amorphous In-Ga-Zn oxide (In:Ga:Zn = 1:3:6), Zn atom (bonded to 6 O at 2.08 to 2.46 Å), defect-free, quenched sample 6 / HSE06 on r2SCAN geometries (remark: such values missed their lab check; a learned potential made the glass) / C_Q(⁶⁷Zn) -14.8 MHz